First-principles data

DFT (PBEsol) predicts that the (1 1 0) facet of Fe4Co (space group I4/m) (13.3 Å thick layer) has a surface energy γ of 2.99 J/m2.